DFT-PBEsol gives Nb2CSi (space group P-6m2) a ΔEf of -0.4 eV/atom.
DFT-PBEsol predicts that inverse perovskite Sc3InC has a ΔEf of -0.7 eV/atom.
vdW-DF-C09 gives Sr2ClF3 (space group Pn-3m) a ΔEf of -3.7 eV/atom.
DFT (r2SCAN) gives HfSiSe4 (space group I41/amd) a ΔEf of -0.8 eV/atom.